Calculated properties

When the short-circuited Mo(110)/Pca2_1-Hf0.5Zr0.5O2(001)/Mo(110) heterostructure (8 cation planes thick, ordered alloy, bcc Mo strained to fit the film, abrupt single-domain model, polarization counted from cubic fluorite, with V in place of all the outermost cations and 1/2 O added for each outermost cation at its top interface, polarized away from the top interface, planes counted from the interface that the polarization points away from) is calculated with r2SCAN+rVV10 (remark: not checked against measurements), the average cation charge from Bader analysis in cation layer 7 is 2.66 e and the average cation charge from Bader analysis in cation layer 8 is 2.29 e.
We ran r2SCAN+rVV10 on the short-circuited RuO2(100)/Pca2_1-Hf0.5Zr0.5O2(001)/RuO2(100) heterostructure with each electrode terminated by its O plane (8 cation planes thick, ordered alloy, rutile RuO2 strained to fit the film, abrupt single-domain model, polarization counted from cubic fluorite, with 1/2 O added and 1/2 H added for each outermost cation at its top interface, polarized toward the top interface, planes counted from the interface that the polarization points away from) (remark: not checked against measurements) and found that its average cation charge from Bader analysis in cation layer 7 is 2.66 e and its average cation charge from Bader analysis in cation layer 8 is 2.65 e.
We ran r2SCAN+rVV10 on a shorted capacitor of wurtzite Al0.67Sc0.33N (0001) on Pt(111) and under Nb-ended NbN(111) (8 cation planes thick, ordered alloy with zigzag chains of the rarer cation, fcc Pt and rock-salt NbN strained to fit the film, abrupt single-domain model, polarized away from the top interface, planes counted from the interface that the polarization points away from) (remark: not checked against measurements; the top electrode is strained by up to 5.0%) and found that its average cation charge from Bader analysis in cation layer 7 is 2.23 e and its average cation charge from Bader analysis in cation layer 8 is 2.18 e.
We ran r2SCAN+rVV10 on a metal–ferroelectric–metal stack (P4mm KNbO3 (001) film, CoAl (001) electrodes with Co termination, short-circuited) (16 cation planes thick, NbO2 bottom and KO top terminations, CoAl electrodes in the CsCl structure coherently strained to the film, atomically sharp monodomain model, upward polarization (toward the top interface), layer index counted from the interface P points away from) (remark: not checked against measurements) and found that its average cation charge from Bader analysis in cation layer 7 is 2.86 e, its average cation charge from Bader analysis in cation layer 8 is 0.83 e, its average cation charge from Bader analysis in cation layer 9 is 2.86 e, its average cation charge from Bader analysis in cation layer 10 is 0.83 e, its average cation charge from Bader analysis in cation layer 11 is 2.86 e and its average cation charge from Bader analysis in cation layer 12 is 0.83 e.